Simulation summary

Within r2SCAN, In4GaBi [P4/mmm] is found to have an average Bader charge of In of 0.09 e, an average Bader charge of Ga of -0.12 e and an average Bader charge of Bi of -0.24 e.

NaBaAs [P-62m] was studied in r²SCAN+rVV10, where its average Bader charge of Na equals 0.77 e, its average Bader charge of Ba equals 1.24 e and its average Bader charge of As equals -2.01 e.

Within r²SCAN+rVV10, C15H15NO2 [P-1] is found to have an average Bader charge of C of 0.14 e, an average Bader charge of H of 0.11 e, an average Bader charge of O of -1.23 e and an average Bader charge of N of -1.37 e.

C<sub>18</sub>H<sub>3</sub>BF<sub>12</sub> [Aea2] was studied in r²SCAN+rVV10, where its average Bader charge of C equals 0.31 e, its average Bader charge of H equals 0.15 e, its average Bader charge of B equals 2.07 e and its average Bader charge of F equals -0.68 e.

Hf<sub>3</sub>Rh<sub>2</sub>Al<sub>3</sub> [P-62m] was studied in r2SCAN, where its average Bader charge of Hf equals 1.51 e, its average Bader charge of Rh equals -2.14 e and its average Bader charge of Al equals -0.08 e.

La<sub>2</sub>Pt<sub>4</sub>CuGe<sub>3</sub> [P-4m2] was studied in r2SCAN, where its average Bader charge of La equals 1.68 e, its average Bader charge of Pt equals -1.07 e, its average Bader charge of Cu equals 0.11 e and its average Bader charge of Ge equals 0.27 e.

LaMgB<sub>12</sub> [P4/mmm] was studied in r2SCAN, where its average Bader charge of La equals 1.77 e, its average Bader charge of Mg equals 1.78 e and its average Bader charge of B equals -0.30 e.

Within r2SCAN, Ba2Pd4Sn3Sb [P-4m2] is found to have an average Bader charge of Ba of 1.29 e, an average Bader charge of Pd of -0.76 e, an average Bader charge of Sn of 0.20 e and an average Bader charge of Sb of -0.15 e.

Sc6TeSe3 [P21/m] was studied in r2SCAN, where its average Bader charge of Sc equals 1.20 e, its average Bader charge of Te equals -1.89 e and its average Bader charge of Se equals -1.76 e.

Within r2SCAN, Hf2RuPdSb2 [I-42d] is found to have an average Bader charge of Hf of 1.66 e, an average Bader charge of Ru of -1.35 e, an average Bader charge of Pd of -1.26 e and an average Bader charge of Sb of -0.36 e.

Rh<sub>6</sub>Zn<sub>5</sub>Si [Immm] was studied in r2SCAN, where its average Bader charge of Rh equals -0.54 e, its average Bader charge of Zn equals 0.48 e and its average Bader charge of Si equals 0.87 e.

Within r²SCAN+rVV10, Ho<sub>6</sub>FeSb<sub>2</sub> [P-62m] is found to have an average Bader charge of Ho of 1.09 e, an average Bader charge of Fe of -2.50 e and an average Bader charge of Sb of -2.01 e.

Cs<sub>2</sub>RbIrO<sub>6</sub> [Fm-3m] was studied in r2SCAN, where its average Bader charge of Cs equals 0.91 e, its average Bader charge of Rb equals 0.87 e, its average Bader charge of Ir equals 2.76 e and its average Bader charge of O equals -0.91 e.

Zr<sub>7</sub>Ir<sub>3</sub> [P6<sub>3</sub>mc] was studied in r2SCAN, where its average Bader charge of Zr equals 1.16 e and its average Bader charge of Ir equals -2.72 e.

Ac2RhCl [#166] was studied in r²SCAN+rVV10, where its average Bader charge of Ac equals 1.52 e, its average Bader charge of Rh equals -2.11 e and its average Bader charge of Cl equals -0.92 e.

Within r2SCAN, MgAu<sub>8</sub>In<sub>2</sub> [Immm] is found to have an average Bader charge of Mg of 1.65 e, an average Bader charge of Au of -0.42 e and an average Bader charge of In of 0.86 e.